DFT results

DFT-PBEsol predicts that tetragonal VZn₂Al (P4/mmm) (-1% equibiaxial strain in (100)) has a density of states within about 0.2 eV of the Fermi level of 0.326 states/eV per atom, a mean Fermi velocity of 4.504 10⁵ m/s, an energy relative to the unstrained cell of 2.810 meV/atom and a mean in-plane stress, positive in tension of -2.792 GPa.